With DD-RSH-CAM, we obtain for C4H6Cl10Ge4 (No. 2) a computed band gap of 7.34 eV.

With rev-vdW-DF2, we obtain for TiPtS4 (No. 10) (under 1.5 GPa pressure) a computed band gap of 0.21 eV.

Calculations on Fe7Ge (I4/mmm) with HSE06 yield a computed band gap of 0.00 eV.

With DD-RSH-CAM, we obtain for Ni3ZnO7 (No. 148) (ε_biax = +2% in the (0001) plane) a computed band gap of 2.84 eV.

With PBEsol, we obtain for Sn2HgZn2Se5 (R3m) a computed band gap of 0.00 eV.

Calculations on alpha-Ta2C (P-3m1) (+2.25% shear strain between [1-100] and [0001]) with PBEsol yield a computed band gap of 0.00 eV. When unstrained Ta2C (P-3m1) is measured, the band gap is 0 eV (a metal, no gap).

With HSE06+D3(BJ), we obtain for Lu2Br5 (No. 11) (+3% strain along the [010] axis, no transverse cell relaxation) a computed band gap of 0.00 eV.

With revM06, we obtain for C14H12F4I2N2 (P21/c) a computed band gap of 6.19 eV.